ScBN2 (R-3m) by SevenNet-0 (machine-learned potential) => enthalpy of formation -0.38 eV/atom
GeBiSbTe4 (I-4m2) by PET-OMat-S (machine-learned potential) => enthalpy of formation -0.04 eV/atom
SrSnZr2O6 (Pmm2, no. 25) by GGA-PBE => enthalpy of formation -2.83 eV/atom
K2TaNbO6 (Fm-3m, no. 225) by DFT-LDA (remark: doubtful: it includes the strain energy of another functional's geometry) => enthalpy of formation -3.00 eV/atom